First-principles data

Crystal	Symmetry	System	Functional	Remark	Result
rhombohedral Al1 As1 Ga1 Sb1	R3m, no. 160	-	DFT-PBEsol	-	theoretical band gap 0.39 eV
Se1 Te1 Zr1	-	isolated sheet, two monolayers in the same orientation, selenium above selenium	PBE+D3(BJ)	-	lattice constant a 3.814 Å; mean distance to the nearest neighbour 2.753 Å; height between the outermost atoms 9.785 Å; spacing of the two layers' centres 6.363 Å
tetragonal C2 Nb1 Zr1	P4/mmm, no. 123	-	PET-OMAD-S (machine-learned potential)	-	volume 11.8 Å³/atom
SiGeS4	Pbcm	2 + 2 superlattice	r²SCAN+D3(BJ)	-	mean distance from Ge to its 4 nearest neighbours 2.216 Å
tetragonal Cd1 Mg2 O4 Zn1	P-4m2, no. 115	m/n superlattice, m = 1, n = 1	DFT-PBEsol	-	static dielectric constant 8.1
hexagonal delafossite copper scandium oxide	-	-	PW91	doubtful: it includes the strain energy of another functional's geometry	formation energy -2.41 eV/atom
tetragonal Li1 Rb1 Se1	P4/nmm, no. 129	-	DFT-PBEsol	-	mean electron effective mass 0.25 m_e
ScInO3	P3m1	1 + 1 superlattice	DFT-PBEsol	-	formation energy -2.54 eV/atom
PbTl2GeTe2	-	sheet, two layers, turned 180°, Te over Pb	optB88-vdW	-	work function 5.16 eV
S1 Se1 Ta1	-	isolated sheet, 180°-twisted bilayer, Se-on-S stacking	PBE+D3(BJ)	-	density of states within about 0.2 eV of the Fermi level 0.795 states/eV per atom; binding energy of the two layers 0.378 J/m²
monoclinic Hf1 Se2 Te2 Zr1	C2/m, no. 12	m/n superlattice, m = 2, n = 2	r²SCAN+D3(BJ)-ATM	doubtful: it includes the strain energy of another functional's geometry	formation energy -1.27 eV/atom
orthorhombic ordered CoGe0.5Si0.5	Pmn2_1, no. 31	-	DFT-PBEsol	-	net magnetic moment 0.13 μB/atom
MoSe2 (molybdenum diselenide)	-	isolated sheet, two monolayers in the same orientation, selenium above selenium	DFT-PBE	-	ionization energy 5.31 eV
ordered AlSe0.5S0.5	-	isolated sheet, bilayer, parallel stacking, Se above a hollow site	r²SCAN+D3(BJ)	-	ionization energy 6.00 eV
orthorhombic In1 K2 O2 Se2 Tl1	Pmm2, no. 25	m/n superlattice, m = 2, n = 2	DFT-PBEsol	-	formation energy -0.89 eV/atom
GaSe (gallium(II) selenide)	-	isolated sheet, 180°-twisted bilayer, Se-on-Ga stacking	DFT (LDA)	-	theoretical band gap 1.33 eV
InS	-	sheet, two layers, turned 180°, S over In	HSE06@PBE	-	electron affinity 4.43 eV
tetragonal Cu1 Pd1	P4/nmm, no. 129	m/n superlattice, m = 2, n = 2	DFT-PBE	-	density 10.31 g/cm³; mean distance to the nearest neighbour 2.578 Å; lattice constant a 2.761 Å; lattice constant c 7.176 Å; mean distance from Pd to its 12 nearest neighbours 2.741 Å; mean distance from Cu to its 12 nearest neighbours 2.639 Å
CdHgSe2	P3m1	3 + 3 superlattice	optB88-vdW	-	theoretical band gap 0.00 eV
HfZrSn2S6Se2	P3m1	1 + 1 superlattice	HSE06@PBE	-	theoretical band gap 1.24 eV
InTe	-	sheet	PBE+D3	-	theoretical band gap 1.54 eV
S1 Se1 V1	-	isolated sheet, bilayer, one layer rotated by 180°, Se directly above Se	DFT (LDA)	-	density of states within about 0.2 eV of the Fermi level 0.851 states/eV per atom; largest spin moment on one atom 0.001 μB
Sr2SeS	P4/nmm	4 + 4 superlattice	DFT-PBE	-	density 4.018 g/cm³; mean distance to the nearest neighbour 3.045 Å; lattice constant a 4.376 Å; lattice constant c 24.71 Å; mean distance from Se to its 6 nearest neighbours 3.116 Å; mean distance from S to its 6 nearest neighbours 3.069 Å
MgI2 (magnesium iodide)	-	isolated sheet, bilayer, one layer rotated by 180°, I directly above I	PBE+D3(BJ)	-	electron affinity 2.81 eV